DFT results

Formula & Space group & Theory & Result \\
\hline
SnZr₈ & I4/mmm, no. 139 & r²SCAN & EFG Vzz (Sn) -3.91 ×10²¹ V/m²; ηQ(Sn) 0.00 \\
CdGaON & Pca21 & r²SCAN & EFG Vzz (O) 3.24 ×10²¹ V/m²; ηQ(O) 0.37; magnitude of the O quadrupole coupling constant 2.00 MHz; maximum oxygen nuclear quadrupole resonance (NQR) frequency 0.585 MHz; EFG Vzz (N) -0.24 ×10²¹ V/m²; ηQ(N) 0.63 \\
CuNiMnTe3 & P21/m & r2SCAN+rVV10 & EFG Vzz (Cu) 1.02 ×10²¹ V/m²; ηQ(Cu) 0.08; magnitude of the Cu quadrupole coupling constant 5.45 MHz; maximum copper nuclear quadrupole resonance (NQR) frequency 2.73 MHz; EFG Vzz (Ni) 1.22 ×10²¹ V/m²; ηQ(Ni) 0.25 \\
In₃Ni & Pnma, no. 62 & r²SCAN & EFG Vzz (Ni) 0.52 ×10²¹ V/m²; ηQ(Ni) 0.69; magnitude of the Ni quadrupole coupling constant 2.03 MHz; maximum nickel nuclear quadrupole resonance (NQR) frequency 1.09 MHz \\
Al₂Ir₃Ti & P4/mmm, no. 123 & r²SCAN & EFG Vzz (Ti) -0.77 ×10²¹ V/m²; ηQ(Ti) 0.00; magnitude of the Ti quadrupole coupling constant 4.60 MHz; maximum titanium nuclear quadrupole resonance (NQR) frequency 0.986 MHz; EFG Vzz (Al) -0.27 ×10²¹ V/m²; ηQ(Al) 0.00 \\
NiV₇ & I4/mmm, no. 139 & r²SCAN & EFG Vzz (Ni) -0.14 ×10²¹ V/m²; ηQ(Ni) 0.59; magnitude of the Ni quadrupole coupling constant 0.534 MHz; maximum nickel nuclear quadrupole resonance (NQR) frequency 0.282 MHz \\
KPbSb & P63mc & r2SCAN+rVV10 & EFG Vzz (K) -0.37 ×10²¹ V/m²; ηQ(K) 0.00; magnitude of the K quadrupole coupling constant 0.544 MHz; maximum potassium nuclear quadrupole resonance (NQR) frequency 0.272 MHz; EFG Vzz (Pb) -19.2 ×10²¹ V/m²; ηQ(Pb) 0.00 \\
GaCoZr & P6̄2m, no. 189 & r²SCAN & EFG Vzz (Zr) -3.10 ×10²¹ V/m²; ηQ(Zr) 0.03; magnitude of the Zr quadrupole coupling constant 13.2 MHz; maximum zirconium nuclear quadrupole resonance (NQR) frequency 3.96 MHz; EFG Vzz (Co) 4.06 ×10²¹ V/m²; ηQ(Co) 0.98 \\
RbCdIn2Br5 & I4/mcm & r2SCAN+rVV10 & EFG Vzz (Rb) 0.35 ×10²¹ V/m²; ηQ(Rb) 0.00; magnitude of the Rb quadrupole coupling constant 1.12 MHz; maximum rubidium nuclear quadrupole resonance (NQR) frequency 0.561 MHz; EFG Vzz (Cd) -3.22 ×10²¹ V/m²; ηQ(Cd) 0.00 \\
Pt₄Ni₃Fe & I4/mmm, no. 139 & r²SCAN & EFG Vzz (Fe) -2.04 ×10²¹ V/m²; ηQ(Fe) 0.00 \\
HfInCuSe₂S & Cmcm, no. 63 & r²SCAN & EFG Vzz (Se) 7.15 ×10²¹ V/m²; ηQ(Se) 0.23; EFG Vzz (S) 1.68 ×10²¹ V/m²; ηQ(S) 0.87; magnitude of the S quadrupole coupling constant 2.82 MHz; maximum sulfur nuclear quadrupole resonance (NQR) frequency 1.58 MHz \\
LaCo2Ge2 & P4/nmm & r²SCAN & EFG Vzz (La) 3.65 ×10²¹ V/m²; ηQ(La) 0.04; magnitude of the La quadrupole coupling constant 18.2 MHz; maximum lanthanum nuclear quadrupole resonance (NQR) frequency 3.89 MHz \\
K2AgFeCl6 & P21/c & r2SCAN+U+rVV10 & EFG Vzz (K) -0.66 ×10²¹ V/m²; ηQ(K) 0.91; magnitude of the K quadrupole coupling constant 0.961 MHz; maximum potassium nuclear quadrupole resonance (NQR) frequency 0.542 MHz; EFG Vzz (Ag) -0.72 ×10²¹ V/m²; ηQ(Ag) 0.50 \\
RhCu₃Ba₂F₁₂ & R3̄m, no. 166 & r2SCAN+U & EFG Vzz (Ba) -3.36 ×10²¹ V/m²; ηQ(Ba) 0.00; magnitude of the Ba quadrupole coupling constant 19.2 MHz; maximum barium nuclear quadrupole resonance (NQR) frequency 9.59 MHz; EFG Vzz (Cu) 1.56 ×10²¹ V/m²; ηQ(Cu) 0.78 \\
C₁₀H₂₂Cl₄Cu₂N₂ & P2₁/c, no. 14 & r2SCAN+rVV10 & EFG Vzz (N) 1.80 ×10²¹ V/m²; ηQ(N) 0.99; magnitude of the N quadrupole coupling constant 0.888 MHz; maximum nitrogen nuclear quadrupole resonance (NQR) frequency 0.885 MHz; EFG Vzz (Cu) 11.2 ×10²¹ V/m²; ηQ(Cu) 0.06 \\
NiSiTe & Pca21 & r²SCAN & EFG Vzz (Te) -3.07 ×10²¹ V/m²; ηQ(Te) 0.73 \\
TaBa₃LiO₆ & R3̄c, no. 167 & r²SCAN & EFG Vzz (O) -0.68 ×10²¹ V/m²; ηQ(O) 0.14; magnitude of the O quadrupole coupling constant 0.418 MHz; maximum oxygen nuclear quadrupole resonance (NQR) frequency 0.125 MHz \\
CrPrTeO₆ & P3̄1c, no. 163 & r2SCAN+U & EFG Vzz (Cr) 0.99 ×10²¹ V/m²; ηQ(Cr) 0.02; magnitude of the Cr quadrupole coupling constant 3.58 MHz; maximum chromium nuclear quadrupole resonance (NQR) frequency 1.79 MHz; EFG Vzz (Te) 2.83 ×10²¹ V/m²; ηQ(Te) 0.04 \\
Y2MnGaC & P4/mmm & r²SCAN & EFG Vzz (Ga) -1.84 ×10²¹ V/m²; ηQ(Ga) 0.00; magnitude of the Ga quadrupole coupling constant 7.63 MHz; maximum gallium nuclear quadrupole resonance (NQR) frequency 3.81 MHz; EFG Vzz (C) -0.71 ×10²¹ V/m²; ηQ(C) 0.00 \\
Cu₃FrSeS & P3m1, no. 156 & r2SCAN+rVV10 & EFG Vzz (Se) 8.59 ×10²¹ V/m²; ηQ(Se) 0.00; EFG Vzz (S) 1.79 ×10²¹ V/m²; ηQ(S) 0.00; magnitude of the S quadrupole coupling constant 3.01 MHz; maximum sulfur nuclear quadrupole resonance (NQR) frequency 1.50 MHz \\
Hf₃PTe₃ & I4₁32, no. 214 & r²SCAN & EFG Vzz (Te) 15.5 ×10²¹ V/m²; ηQ(Te) 0.10 \\
Mn₂PbCsCl₈ & P3̄, no. 147 & r2SCAN+U+rVV10 & EFG Vzz (Mn) -2.48 ×10²¹ V/m²; ηQ(Mn) 0.00; magnitude of the Mn quadrupole coupling constant 19.8 MHz; maximum manganese nuclear quadrupole resonance (NQR) frequency 5.94 MHz \\
Sr2GaTeSe5 & Cmc21 & r2SCAN+rVV10 & EFG Vzz (Ga) -4.61 ×10²¹ V/m²; ηQ(Ga) 0.21; magnitude of the Ga quadrupole coupling constant 19.0 MHz; maximum gallium nuclear quadrupole resonance (NQR) frequency 9.59 MHz; EFG Vzz (Te) -52.6 ×10²¹ V/m²; ηQ(Te) 0.02 \\
TiMn4Co10Ga5 & R-3m & r²SCAN & EFG Vzz (Ti) -0.17 ×10²¹ V/m²; ηQ(Ti) 0.00; magnitude of the Ti quadrupole coupling constant 0.989 MHz; maximum titanium nuclear quadrupole resonance (NQR) frequency 0.212 MHz \\
Hg₂TeSe & R3m, no. 160 & r2SCAN+rVV10 & EFG Vzz (Te) 7.17 ×10²¹ V/m²; ηQ(Te) 0.00; EFG Vzz (Se) -3.15 ×10²¹ V/m²; ηQ(Se) 0.00 \\
HfMoGa & Imma & r²SCAN & EFG Vzz (Hf) -7.88 ×10²¹ V/m²; ηQ(Hf) 0.00; magnitude of the Hf quadrupole coupling constant 642 MHz; maximum hafnium nuclear quadrupole resonance (NQR) frequency 138 MHz; EFG Vzz (Mo) 3.54 ×10²¹ V/m²; ηQ(Mo) 0.44 \\
Au₃Y₂Si & Fmmm, no. 69 & r²SCAN & EFG Vzz (Si) 1.24 ×10²¹ V/m²; ηQ(Si) 0.17 \\
In₁₁Mg & P4/mmm, no. 123 & r²SCAN & EFG Vzz (Mg) 0.11 ×10²¹ V/m²; ηQ(Mg) 0.00; magnitude of the Mg quadrupole coupling constant 0.537 MHz; maximum magnesium nuclear quadrupole resonance (NQR) frequency 0.161 MHz \\
SnLaS₃ & Pnma, no. 62 & r²SCAN & EFG Vzz (La) 2.66 ×10²¹ V/m²; ηQ(La) 0.83; magnitude of the La quadrupole coupling constant 13.3 MHz; maximum lanthanum nuclear quadrupole resonance (NQR) frequency 2.63 MHz; EFG Vzz (Sn) -6.31 ×10²¹ V/m²; ηQ(Sn) 0.47 \\
C14 Be₂Re & - & r²SCAN & EFG Vzz (Re) -3.37 ×10²¹ V/m²; ηQ(Re) 0.00; magnitude of the Re quadrupole coupling constant 158 MHz; maximum rhenium nuclear quadrupole resonance (NQR) frequency 47.4 MHz \\
VPbCsSe₄ & P2₁/m, no. 11 & r2SCAN+rVV10 & EFG Vzz (Cs) 3.68 ×10²¹ V/m²; ηQ(Cs) 0.36; magnitude of the Cs quadrupole coupling constant 0.305 MHz; maximum cesium nuclear quadrupole resonance (NQR) frequency 0.065 MHz; EFG Vzz (Pb) 18.5 ×10²¹ V/m²; ηQ(Pb) 0.69 \\
Zn₆CuCa & P4/mmm, no. 123 & r²SCAN & EFG Vzz (Ca) 1.28 ×10²¹ V/m²; ηQ(Ca) 0.00; magnitude of the Ca quadrupole coupling constant 1.26 MHz; maximum calcium nuclear quadrupole resonance (NQR) frequency 0.271 MHz; EFG Vzz (Cu) 1.60 ×10²¹ V/m²; ηQ(Cu) 0.00 \\